Computed values

Task: estimate the PET-OMAD-S+D3(BJ) (machine-learned potential) result for tetragonal C1 N2 Zn1 (I-42d, no. 122) (-1.5% uniaxial strain along [110], other dimensions held).
Answer: strain energy 0.799 meV per atom and axial stress under uniaxial loading (tensile positive) -1.333 GPa

Q: What does PBEsol give for monoclinic Bi1 O8 Sb1 V2 (P2, no. 3) (+4.5% biaxial strain in the (100) plane)?
A: The volume is 17.4 Å^3/atom.

Task: estimate the MS-B86bl result for HfV3P2 (I4mm).
Answer: DOS within ~0.2 eV of EF 0.711 states/eV per atom

Q: What does mTASK give for orthorhombic Bi1 In1 O1 Te1 (Cmme, no. 67) (at 1.5 GPa)?
A: The DOS within ~0.2 eV of EF is 0.364 states/eV per atom.